Simulation summary

Within rev-vdW-DF2//r2SCAN+rVV10, SiH4 adsorbed on non-crystalline Al₂O₃ with 7.2 surface OH groups per square nanometer (1.11 nm² cell) (remark: not checked against measurements; includes a surface proton's move; one patch of a glass that a learned potential made; the slab has a lower form) is found to have a molecular ΔE_ads (negative for binding) of -0.36 eV.

Within r2SCAN+rVV10 on rescaled rev-vdW-DF2 geometries, interstitial H in the Mo(110) subsurface (the most weakly bound atom of an adsorbed layer of 14.3 H atoms/nm² (8 per cell), with the others left on the surface, most stable site up to 2.15 Å deep) (remark: the same calculation in rev-vdW-DF2 missed its lab check on pure metals) is found to have an energy relative to the adsorbed state H* of 1.11 eV.

gaseous SiPhCl3 (name: trichloro(phenyl)silane) was studied in ωB97M-V//ωB97X-D3(BJ), where its Cl-centred 3p character of the orbital holding the additional electron in the structurally relaxed anion equals 34 %, its Si-centred 3p character of the orbital holding the additional electron in the structurally relaxed anion equals 31 %, its Si-centred 3s character of the orbital holding the additional electron in the structurally relaxed anion equals 24 %, its fraction of the relaxed anion's excess-electron orbital outside the occupied free-atom shells equals 4 % and its RMS radius of the excess-electron orbital in the relaxed anion equals 2.1 Å.

the gas-phase ion-pair formation e⁻ + PMe2(NHMe) → PMe2⁻ + NHMe⁺ (rearranged) + e⁻ was studied in PBE0-D3(BJ)//ωB97X-D3(BJ) (remark: not checked against measurements), where its thermochemical threshold at 0 K equals 8.68 eV.

Within r2SCAN on HSE06 geometries, Mn on Si's site in β-Si3N4 (P63/m) (charge -2, spin 5/2, about Cs symmetry) is found to have a total spin-up minus spin-down population of the Mn atoms of 4.38 electrons, a total spin-up minus spin-down population of the N atoms of 0.46 electrons and a total spin-up minus spin-down population of the Si atoms of 0.16 electrons.

a regular O atom near the interface of amorphous Al2O3 on β-Ga2O3(-201) (3.4 Å into the amorphous Al2O3 from interface 2, total charge +1, reaction: O-H → H on another O, sought towards the channel's middle) was studied in HSE06 + transition-state theory with a kT/h prefactor (remark: one path at one site in one model; the products have a lower arrangement; not checked against measurements), where its log10 of the reverse-reaction rate per second with zero-point vibrational energy correction, 125 °C equals 10.1 and its log10 of the reverse-reaction rate per second with zero-point vibrational energy correction, 400 °C equals 11.5.

A Cl atom (in Cl2MoO2; bonded to Mo) of reacted MoO2Cl2 (split into ClMoO2 (on Ga and N) and Cl (on Ga)) on bare, unpassivated (101̄0) GaN (coverage 1.01 per nm²) was studied in PBEsol ΔSCF on r2SCAN+rVV10 geometries (remark: its lab check passed, but had no case like this; other products may be lower; less sure, as electrons probably drifted into a level that the hole pulls down), where its Cl 2p3/2 binding energy (referenced to the vacuum level of the adsorbate-free surface, calibrated to one measured line) equals 204.12 eV.

Within ωB97M-V//ωB97X-D3(BJ), gaseous OsF4 (name: osmium tetrafluoride) (remark: a ground state's spin is unsure) is found to have an Os 5d character of the orbital vacated on vertical ionization of 56 %, a F 2p character of the orbital vacated on vertical ionization of 42 % and a r.m.s. radius of the orbital that loses an electron on vertical ionisation of 1.4 Å.